{"formula": "WZnO3", "sg": "Fddd, #70", "xc": "r²SCAN+U", "energy gain of the most stable spin configuration, collinear or otherwise, over ferromagnetic alignment [meV per magnetic atom]": 224}
{"formula": "Nb2CrLi2S6", "sg": "P-3m1, #164", "xc": "r²SCAN+rVV10", "energy gain of the most stable spin configuration, collinear or otherwise, over ferromagnetic alignment [meV per magnetic atom]": 40}